Ru(0001) (clean surface), ordered monolayer of the thiol C2H6S (R-SH → RS* + ½ H2, R = ethyl), 3.97 molecules per nm², 1 per cell by BEEF-vdW on rev-vdW-DF2 geometries (remark: this kind of calculation missed its lab check; such changes were mostly too negative) -> work function shift ΔΦ on coating -2.02 eV